DFT results

According to r²SCAN+rVV10, a freestanding ZrO₂ membrane with (011) faces and 8 cation layers, derived from the polar oIII polymorph (Pca2_1) (P ∥ c, 3 HCl(ads) per face, 38 Å² cell) (remark: not checked against measurements; includes the effect of the field from its faces' net charge; it may have no barrier to the lower form; rough, as the bare film leaves this phase; only metastable) has an energy change from the bare film (per HCl taken up, negative if favorable) of -1.232 eV.